PtSn4S10 [P-3m1], neutral tin monovacancy (site 2 of 2), simulation box of 45 atoms
functional: optB88-vdW
theoretical HOMO-LUMO energy gap ΔEHL: 0.030 eV

Ca4PAsBr2 [P2/m]
functional: GW (G₀W₀@r2SCAN)
theoretical max. energy gap near EF: 2.685 eV
theoretical HOMO-LUMO energy gap ΔEHL: 2.685 eV